Within PBEsol (partly with r²SCAN force constants) + T-matrix and Boltzmann transport, a Fe interstitial in zinc-blende silicon carbide (charge +2, no free-carrier scattering, 1e20 defects/cm³, 300 K, relaxation-time approximation) (remark: the same calculation in r2SCAN missed its lab check on dopants that give free carriers; the defect's scattering is probably a little low; may not be converged in the phonon mesh) is found to have a frequency below which phonons contribute 50% of κL of 3.3 THz and a phonon mean-free-path threshold below which 50% of heat conduction occurs of 740 nm.